Computed values

Compound, Space group, Functional, Directional harmonic mean hole mass ⟨1/m_h*⟩⁻¹ [m_e]
rhombohedral Al8P4SbAs3, R3m, GGA-PBE, 0.266